transition-state theory on r²SCAN+rVV10 gives an isolated Zr adatom at the B-type step (triangular microfacet) on Au(111) (remark: this method missed its lab check on barriers; the prefactor is assumed, and may be tenfold off; only a scale, as the barrier is under 3 kT) a terrace hopping rate per path at 100 °C of 5.4e+11 s⁻¹, a terrace hopping rate per path at 250 °C of 1.6e+12 s⁻¹ and a terrace hopping rate per path at 400 °C of 3.2e+12 s⁻¹.
transition-state theory on RPBE with r²SCAN+rVV10's prefactor predicts that a single Al adatom at an A-type step on Al(111) with Mg in every other edge site (remark: the same calculation in r2SCAN+rVV10 missed its lab check on barriers; the adatom is metastable, as it's lower once it enters or rearranges the surface; the added element's arrangement is assumed) has a terrace hopping rate per path at 25 °C of 1.1e+11 s⁻¹.
transition-state theory on PBEsol gives an isolated Bi adatom at the B-type step (triangular microfacet) on Ru(0001) (remark: the same calculation in r2SCAN+rVV10 missed its lab check on barriers) a terrace hopping rate per path at 25 °C of 1.3e+09 s⁻¹, a terrace hopping rate per path at 100 °C of 5.2e+09 s⁻¹ and a terrace hopping rate per path at 250 °C of 2.5e+10 s⁻¹.
transition-state theory on RPBE with PBEsol's prefactor predicts that a single Ag adatom at a close-packed step of Ta(110) (remark: the same calculation in r2SCAN+rVV10 missed its lab check on barriers) has a terrace hopping rate per path at 25 °C of 7.5e+07 s⁻¹, a terrace hopping rate per path at 100 °C of 5.2e+08 s⁻¹, a terrace hopping rate per path at 250 °C of 4.6e+09 s⁻¹ and a terrace hopping rate per path at 400 °C of 1.6e+10 s⁻¹.